Simulation summary

Q: What does HSE06 give for the N vacancy neighboring the Al vacancy in 2H-aluminium nitride (net spin 1 μB at charge -1 and 0 μB at charge -2) (remark: such energies were too low in their lab check)?
A: The vertical emission energy for radiative electron capture at charge state -1 is 1.84 eV, the vertical photoionization energy for electron emission from charge state -2 is 3.91 eV, the vertical emission energy for recombination of a valence band hole with the defect in charge state -2 is 1.68 eV and the vertical absorption energy for exciting a valence band electron to the defect at charge -1 is 3.75 eV.

Q: What does HISS give for the N vacancy neighboring Mn at the Ga position in alpha-gallium mononitride (net spin 3 μB at charge +2 and 4 μB at charge +1) (remark: a lower electronic state was found; such values missed their lab check)?
A: The vertical emission energy for radiative electron capture at charge state +2 is 2.50 eV, the vertical photoionization energy for electron emission from charge state +1 is 4.03 eV and the vertical absorption energy for exciting a valence band electron to the defect at charge +2 is 1.56 eV.

Task: estimate the DD-r2SCAN result for Zr on Si's site next to a vacancy of O in alpha-quartz SiO2 in P3221 (net spin 1 μB at charge +1 and 0 μB at charge 0) (remark: one charge is never the lowest (negative U); such values missed their lab check).
Answer: vertical emission energy for radiative electron capture at charge state +1 4.48 eV, vertical photoionization energy for electron emission from charge state 0 7.66 eV, vertical emission energy for recombination of a valence band hole with the defect in charge state 0 2.92 eV and vertical absorption energy for exciting a valence band electron to the defect at charge +1 6.10 eV

Task: estimate the DD-r2SCAN result for S on O's site next to a vacancy of Ga in beta-Ga2O3 in C2/m (on the Ga site with 4 O neighbours at a mean 1.84 Å and the O site with 4 Ga neighbours at a mean 2.01 Å, net spin 1 μB at charge +2 and 0 μB at charge +1, in a metastable form at charge +2 and +1) (remark: it has rearranged away from the named sites; one charge is never the lowest (negative U); the same atoms are lower as another defect; the host also self-traps holes; such values missed their lab check).
Answer: vertical emission energy for recombination of a valence band hole with the defect in charge state +1 1.08 eV and vertical absorption energy for exciting a valence band electron to the defect at charge +2 3.81 eV

Q: What does HISS give for an interstitial O atom neighboring the Si vacancy in 4H-carborundum (on the quasi-cubic site of Si, net spin 1 μB at charge -1 and 0 μB at charge -2, in a metastable form at charge -1) (remark: the same atoms are lower as another defect; such values missed their lab check)?
A: The vertical emission energy for radiative electron capture at charge state -1 is 0.20 eV, the vertical photoionization energy for electron emission from charge state -2 is 1.19 eV, the vertical emission energy for recombination of a valence band hole with the defect in charge state -2 is 2.49 eV and the vertical absorption energy for exciting a valence band electron to the defect at charge -1 is 3.48 eV.

Task: estimate the DD-r2SCAN result for substitutional Ir in diamond cubic elemental silicon (net spin 0 μB at charge +1 and 1 μB at charge 0) (remark: such values missed their lab check).
Answer: vertical emission energy for radiative electron capture at charge state +1 0.42 eV, vertical photoionization energy for electron emission from charge state 0 0.71 eV, vertical emission energy for recombination of a valence band hole with the defect in charge state 0 0.44 eV and vertical absorption energy for exciting a valence band electron to the defect at charge +1 0.72 eV

Task: estimate the r2SCAN result for an interstitial H atom neighboring Ca at the Hf position in monoclinic hafnium dioxide (net spin 1 μB at charge -2 and 0 μB at charge -3, in a metastable form at charge -2) (remark: one charge is never the lowest (negative U); the pair isn't bound at some charges; such energies were too low in their lab check).
Answer: vertical emission energy for radiative electron capture at charge state -2 0.16 eV and vertical photoionization energy for electron emission from charge state -3 3.79 eV

Task: estimate the r2SCAN result for an interstitial O atom neighboring the Ge vacancy in zincblende Si0.5Ge0.5 in No. 216 (an ordered alloy, net spin 0 μB at charge 0 and 1 μB at charge -1, in a metastable form at charge -1) (remark: such energies were too low in their lab check).
Answer: vertical emission energy for radiative electron capture at charge state 0 0.22 eV, vertical photoionization energy for electron emission from charge state -1 0.45 eV, vertical emission energy for recombination of a valence band hole with the defect in charge state -1 0.32 eV and vertical absorption energy for exciting a valence band electron to the defect at charge 0 0.55 eV

Q: What does r2SCAN give for Pd at the Ti position in rutile titanium(IV) oxide in No. 136 (net spin 1 μB at charge -1 and 2 μB at charge -2) (remark: a lower electronic state was found; depends on the cell's size; the host also self-traps holes; such energies were too low in their lab check)?
A: The vertical emission energy for recombination of a valence band hole with the defect in charge state -2 is 0.56 eV.

Task: estimate the DD-r2SCAN result for C at the O position in monoclinic zirconium oxide in No. 14 (on the O site with 4 Zr neighbours at a mean 2.21 Å, net spin 1 μB at charge +1 and 0 μB at charge 0, in a metastable form at charge +1) (remark: one charge is never the lowest (negative U); such values missed their lab check).
Answer: vertical emission energy for radiative electron capture at charge state +1 1.52 eV and vertical photoionization energy for electron emission from charge state 0 3.92 eV

Q: What does DD-r2SCAN give for the N vacancy neighboring C at the Si position in β-trisilicon tetranitride (on the N site with 3 Si neighbours at a mean 1.74 Å, net spin 1 μB at charge 0 and 0 μB at charge -1, in a metastable form at charge 0) (remark: such values missed their lab check)?
A: The vertical emission energy for radiative electron capture at charge state 0 is 1.65 eV, the vertical photoionization energy for electron emission from charge state -1 is 3.96 eV, the vertical emission energy for recombination of a valence band hole with the defect in charge state -1 is 2.99 eV and the vertical absorption energy for exciting a valence band electron to the defect at charge 0 is 5.30 eV.

Task: estimate the HISS result for Au at the Al position in alpha-aluminium oxide (net spin 1 μB at charge +1 and 2 μB at charge 0) (remark: such values missed their lab check).
Answer: vertical emission energy for radiative electron capture at charge state +1 4.88 eV, vertical photoionization energy for electron emission from charge state 0 7.97 eV, vertical emission energy for recombination of a valence band hole with the defect in charge state 0 1.48 eV and vertical absorption energy for exciting a valence band electron to the defect at charge +1 4.56 eV

Q: What does HISS give for Tc at the Ti position in antiferrodistortive strontium titanium oxide (net spin 2 μB at charge +1 and 3 μB at charge 0) (remark: depends on the cell's size; may include a distortion of the host itself; such values missed their lab check)?
A: The vertical emission energy for radiative electron capture at charge state +1 is 1.15 eV, the vertical photoionization energy for electron emission from charge state 0 is 3.30 eV, the vertical emission energy for recombination of a valence band hole with the defect in charge state 0 is 0.76 eV and the vertical absorption energy for exciting a valence band electron to the defect at charge +1 is 2.91 eV.

Task: estimate the DD-r2SCAN result for an interstitial H atom neighboring W at the Hf position in ordered Hf0.5Zr0.5O2 in No. 7 (net spin 2 μB at charge -1 and 1 μB at charge -2, in a metastable form at charge -1) (remark: the host also self-traps holes; such values missed their lab check).
Answer: vertical emission energy for recombination of a valence band hole with the defect in charge state -2 3.74 eV and vertical absorption energy for exciting a valence band electron to the defect at charge -1 6.23 eV

Task: estimate the DD-r2SCAN result for Sb on Si's site in Si2N2O in Cmc21 (net spin 1 μB at charge 0 and 0 μB at charge -1) (remark: such values missed their lab check).
Answer: vertical emission energy for radiative electron capture at charge state 0 2.36 eV, vertical photoionization energy for electron emission from charge state -1 5.13 eV, vertical emission energy for recombination of a valence band hole with the defect in charge state -1 2.92 eV and vertical absorption energy for exciting a valence band electron to the defect at charge 0 5.69 eV

Q: What does HISS give for Cr at the Mg position in rocksalt magnesium monoxide (net spin 3 μB at charge +1 and 4 μB at charge 0) (remark: such values missed their lab check)?
A: The vertical emission energy for radiative electron capture at charge state +1 is 1.04 eV, the vertical photoionization energy for electron emission from charge state 0 is 4.67 eV, the vertical emission energy for recombination of a valence band hole with the defect in charge state 0 is 3.14 eV and the vertical absorption energy for exciting a valence band electron to the defect at charge +1 is 6.77 eV.